compound, symmetry, system, method, remark, result
PbSnI6, R3, -, PBE+D3(BJ), without LO-TO splitting, ω_max(Γ) 153 1/cm
(11-20)-oriented 3R-InCuO₂ surface, -, slab thickness = 6.6 Å, revPBE, doubtful: it includes the strain energy of another functional's geometry, E_surf 0.80 J m⁻²